Simulation summary

Compound & Symmetry & Theory & Result \\
\hline
Mo$_6$ZnGa$_5$C$_3$ & Cmc2$_1$, orthorhombic & r²SCAN & magnetic moment 0.0 μB/atom \\
Mo$_8$Si$_{15}$P & P4mm, tetragonal & r²SCAN & density 6.32 g/cm³; energy above competing phases 25 meV/atom; cohesive energy 5.39 eV/atom; states at Fermi level 0.15 per eV per atom \\
LiBaSrIrO$_6$ & P4/nmm, tetragonal & r²SCAN & volume 13 Å³/atom \\
PbLa$_2$Bi$_9$O$_2$Se$_7$ & Cm, monoclinic & r²SCAN & volume 30 Å³/atom \\